Calculated properties

a-InGaZnO<sub>4</sub>, O atom (bonded to 1 In and 2 Ga; 3.76 Å from the defect) at an O vacancy holding one H (charge -1; as H on metal; the missing O was bonded to 3 In and 1 Zn; nearest metals Zn at 1.6 Å, In at 1.9 Å, In at 2.4 Å, In at 2.4 Å and Ga at 3.5 Å) by LAK on r2SCAN geometries (remark: such values missed their lab check; a learned potential made the glass; metals trap two of the electrons, and in HSE06 such forms are almost never as stable as charge +1) => ¹⁷O quadrupole coupling C_Q (eQV_zz/h) 3.67 MHz
gas-phase reaction [Mg(SMe)2]2 → 2 Mg(SMe)2 by ωB97M(2)//PBE0-D3(BJ) (remark: not checked against measurements) => ΔH<sub>diss</sub> at 298 K 209.2 kJ mol⁻¹
the reaction Mo(NH)(OH)* + H* → Mo(NH)* + H2O* on Mo/N-terminated β-Mo2N(001) by rev-vdW-DF2 (remark: this method missed its lab check; probably too high; only an estimate, as no saddle converged) => activation energy relative to the separately adsorbed reactants 2.79 eV
niobium phosphide (NbP) (space group I4<sub>1</sub>md), freestanding 0.66-nm-thick (112)-oriented thin film, 6-atomic-layer slab, asymmetrically terminated, topmost layer Nb by r2SCAN (remark: magnetic here, unlike the bulk, perhaps spuriously) => separation of atomic planes 1 and 2 from the top after relaxation 0.029 Å, separation of atomic planes 2 and 3 from the top after relaxation 1.976 Å, separation of atomic planes 3 and 4 from the top after relaxation 0.399 Å
cluster of 6 Sn atoms on α-cristobalite SiO<sub>2</sub>(101) with 4.9 surface F per nm², lowest-energy isomer identified, without surface reaction by HSE06+D3(BJ)//r2SCAN+rVV10 (remark: the same calculation in r2SCAN+rVV10 missed its lab check) => average adatom–adatom binding energy per atom of the cluster, isolated-adatom reference (positive = attractive) 2.40 eV, binding energy per atom relative to free atoms (positive = bound) 2.76 eV, binding energy relative to separate adsorbed clusters of 4 and 2 atoms (positive if bound) 4.01 eV
GB diffusion of Cd in the Σ5 (210)[001] symmetric tilt GB of fcc Cu by RPBE (remark: the same calculation in r2SCAN missed its lab check; may depend on the cell's width) => excess energy of interstitial or interstitialcy Cd over the most favorable Cd state there 0.31 eV
wurtzite AlN with 8.33% B on the cation sublattice, stress-free, one Al<sub>44</sub>B<sub>4</sub>N<sub>48</sub> SQS, homogeneous ferroelectric reversal along the path through the layered-hexagonal nonpolar reference by r2SCAN+rVV10 => half the switched polarization along c 138.9 μC/cm², mean anion displacement relative to the cations 1.162 Å, effective charge of an anion over its travel -2.97 e
amorphous multicomponent oxide with In, Ga and Zn cations in a mole ratio of 2:1:1, O atom (bonded to 3 In and 1 Zn at 2.10 to 2.15 Å), pristine structure from quench run 7 by LAK on r2SCAN geometries (remark: such values missed their lab check; a learned potential made the glass; the sign means little, as η is near 1) => ¹⁷O quadrupole coupling C_Q (eQV_zz/h) 2.45 MHz
gaseous Ru(C4H6)(CO)2, name: (butadiene)dicarbonylruthenium by ωB97M-V without VV10//ωB97X-D3(BJ) (remark: not checked against measurements) => mean static electronic polarizability volume α′ 16.7 Å³
one Cu atom on free-standing pristine monolayer 1H-MoS<sub>2</sub>, at 4% biaxial tension, at the relaxed adatom position by r2SCAN+rVV10 => Bader charge of Cu 0.58 e, d<sub>min</sub>(Cu–S) 2.23 Å, d<sub>min</sub>(Cu–Mo) 2.62 Å
the reaction CH2CHCH2* + O* → CH2CHCH* + OH* on Rh(111) by rev-vdW-DF2 (remark: not checked against measurements) => reaction energy at infinite separation of the adsorbed species 0.35 eV
organosilicate glass (SiCOH) with CH2 as a quarter of its bridges (modelled as Si32C16O48H32), one Ne atom, at one cell's bottleneck, in a ring of 8 Si, 2 C and 6 O atoms, centred 1.51 Å from the nearest atom of the undisturbed glass, closest contact Ne to H 2.34 Å by transition-state theory on r2SCAN+rVV10 (remark: not checked against measurements; the glass is a bond-switching model; uncertain by an order of magnitude or more; a real film may be far more permeable) => log_10 of the 25 °C dilute-gas permeability through that cell, expressed in mol s⁻¹ m⁻¹ Pa⁻¹ -16.4, log_10 of the 200 °C dilute-gas permeability through that cell, expressed in mol s⁻¹ m⁻¹ Pa⁻¹ -15.2, log_10 of the 400 °C dilute-gas permeability through that cell, expressed in mol s⁻¹ m⁻¹ Pa⁻¹ -14.6
the reaction Al(CH3)3* + RuOF4* → Al(CH3)3F* + RuOF3* on Ru(0001) by rev-vdW-DF2 (remark: this method puts whole depositions too far uphill; a bond is so stretched that an adsorbate may be little more than its pieces; a pose with a barely broken bond is lower) => reaction energy at infinite separation of the adsorbed species -1.87 eV
reaction Ir(acac)* → Ir* + acac* on Al/Ir-terminated IrAl(110), acac: acetylacetonate by harmonic transition-state theory on r2SCAN+rVV10//rev-vdW-DF2 (remark: the same calculation in rev-vdW-DF2 missed its lab check on barriers; the saddle is mainly another motion than the bond's breaking) => log10 of the rate constant of the forward reaction in s⁻¹ at 200 °C -1.0, log10 of the rate constant of the forward reaction in s⁻¹ at 300 °C 1.4, log10 of the rate constant of the forward reaction in s⁻¹ at 400 °C 3.1, log10 of the reverse rate coefficient in s⁻¹ per surface site at 300 °C, for unit coverages of the reacting species 4.0
OH-terminated a-WO<sub>3</sub> (4.1 OH/nm²) as a model for tungsten native oxide, bis(ethylcyclopentadienyl)ruthenium adsorbed on a full inhibitor layer of (dimethylamino)trimethylsilane (bound by SiMe3(NMe2) + H* → SiC3H9* + C2H7N; 2.7 per nm²), A = 1.46 nm² per cell by r2SCAN+rVV10 (remark: one patch of a glass that a learned potential made) => closest H···O contact, H of the molecule to O of the surface 2.46 Å, precursor Ru height above the top non-hydrogen atom of the undisturbed layer 1.5 Å, Bader charge of the adsorbate 0.00 e
Al(CH3CH(CH2)CH3)2 + RhCl(PF3)2 → Al(CH3CH(CH2)CH3)2Cl + Rh(PF3)2 (all species adsorbed, RhAl(110), Al/Rh termination) by r2SCAN+rVV10//rev-vdW-DF2 (remark: this method puts whole depositions too far uphill; an adsorbate has partly split) => reaction energy at infinite separation of the adsorbed species -0.85 eV
gas-phase dissociative electron attachment e⁻ + Ti(OMe)4(OH2) → Ti(OMe)4⁻ + H2O by B2GP-PLYP-D3(BJ)//ωB97X-D3(BJ) (remark: not checked against measurements) => thermodynamic threshold (T = 0 K) 0.17 eV
Si(111), with one H on each top Si atom, then modified (added H: 1.7 per nm²), recoil ejection of SiH from the surface, outward momentum normal to the surface imparted to the entire SiH moiety, attached via 3 Si–Si bonds with its Si lying 1.50 Å beneath the topmost atom, 1.15 nm² simulation cell, 0 K by r2SCAN+rVV10 on r2SCAN geometries (remark: the same calculation in r2SCAN missed its lab check on differences between elements' cohesive energies) => unrelaxed removal energy of neutral SiH (all atoms fixed) 7.39 eV
zinc-blende gallium phosphide, (H<sub>i</sub> + V<sub>Ga</sub>) complex, ground-state configuration in each charge state by r2SCAN (remark: not checked against measurements) => defect relaxation volume for q = 0 -3.3 Å³, formation energy sensitivity to equibiaxial tensile strain in the (001) plane for the defect with charge 0, ∂E<sub>form</sub>/∂ε 20 meV/%, strain sensitivity of the defect formation energy under [110] uniaxial tensile stress, signed minimum over orientations (q = 0) -6 meV/%, strain derivative of the defect formation energy for uniaxial stress along [110] (tensile strain positive), charge state 0, maximum over defect orientations 26 meV/%
gas-phase reaction ZrMe3 → ZrMe2 + Me by r2SCAN-D4//PBE0-D3(BJ) (remark: not checked against measurements; a ground state's spin is unsure) => bond dissociation enthalpy (BDE) at 298 K 298.4 kJ mol⁻¹
pristine Co(0001), ordered monolayer of the phosphonic acid C11H25O3P (R-PO(OH)2 → RPO3H* + ½ H2, R = undecyl) by r2SCAN+rVV10 on rev-vdW-DF2 geometries (remark: this kind of calculation missed its lab check) => most stable coverage by energy per molecule (among 3.17, 3.81 and 4.76) 3.81 molecules/nm²
bare Mo(110) surface, MoCl5 adsorbed on a full inhibitor layer of trimethoxy(propyl)silane (bound by Si(nPr)(OMe)3 → SiC5H13O2* + CH2O* + ½ H2; 2.0 per nm²), 10 Pa gas pressure, 1.54 nm² cell by transition-state theory on optB88-vdW//r2SCAN+rVV10 (remark: not checked against measurements; the adsorbed precursor is ionized, so this holds only at about one per cell; with estimated vibrations) => log10(θ) at adsorption-desorption equilibrium for the intact molecule, 400 °C, reactions ignored 0.0
polar orthorhombic (Pca21) HfO2 with N on 6.25% of the anion sites and compensating vacancies on 3.12% of the O sites, stress-free, Hf32O58N4 cell by r2SCAN+rVV10 => mass density ρ 10.487 g/cc, effective frequency of the polar phonons 288 cm-1
gold (Au) (space group Fm-3m), isolated [111] wire in vacuum, 0.56 nm in diameter,, 10 atoms/cell, 300 K, I ∥ wire axis by RPBE on rescaled r2SCAN geometries (remark: not checked against measurements; partly reconstructed from the ideal cut) => Sharvin conductance 3.00 G₀, Sharvin conductance per unit area 0.913 ×10¹⁵ S/m², per-area ballistic conductance ratio (G/A)/(G/A)_bulk 1.12, σ/σ<sub>bulk</sub> in the constant relaxation time approximation with τ = τ<sub>bulk</sub> 0.977